DFT results

When one niobium atom on free-standing monolayer 1H-MoTe2 with one molybdenum vacancy (at its adsorption site) is calculated with r2SCAN+rVV10, the Bader partial charge of niobium is 0.93 e, the Hirshfeld-partitioned spin magnetization on Nb is 2.08 Bohr magnetons, the total magnetic moment is 3 Bohr magnetons and the shortest Nb-Te distance is 2.62 Å.
When a Nb-for-Ta substitution (Nb(Ta)) in hexagonal tantalum disilicide (TaSi2) (space group P6_222) is calculated with DFT-r2SCAN, the partial charge on niobium from Bader analysis is 0.90 e, the magnetic moment on the Nb atom is 0 Bohr magnetons, the relaxation volume ΔV_rel is 0.4 Å^3, the minimum Nb-Si distance is 2.60 Å and the minimum Nb-Ta distance is 3.24 Å.
When vacancy-mediated migration of Nb in hexagonal hafnium diboride (HfB2) (space group P6/mmm) (on the Hf sublattice, in a pair with one Hf vacancy) is calculated with DFT-r2SCAN, the Bader charge on Nb in the most stable configuration is 1.40 e, the magnetic moment of Nb in the lowest-energy state is 0 Bohr magnetons, the ΔV_rel (ground state) is -5.6 Å^3, the shortest Nb-B distance in the lowest-energy state is 2.47 Å and the shortest Nb-Hf distance in the lowest-energy state is 3.10 Å.